First-principles data

orthorhombic PbSn (space group F222, #22), +0.5% biaxial strain parallel to (100); DFT-LDA; density of states N(E) averaged over approximately EF ± 0.2 eV 0.533 states/eV per atom
Re2S3Se (space group P3m1); GGA-PBE; density of states N(E) averaged over approximately EF ± 0.2 eV 0.772 states/eV per atom
orthorhombic TiNbSi₂ (space group Pmmm, #47), +3% strain along [010], no Poisson relaxation; DFT-LDA; density of states N(E) averaged over approximately EF ± 0.2 eV 0.623 states/eV per atom; average Fermi velocity 4.418 10⁵ m/s; total energy per atom referenced to zero strain 10.23 meV/atom; uniaxial stress σ (positive in tension) 7.579 GPa
monoclinic Ni₃Cu₃Sn₂ (space group Pm, #6), -3% strain along [100], no Poisson relaxation; revPBE+SOC; density of states N(E) averaged over approximately EF ± 0.2 eV 0.477 states/eV per atom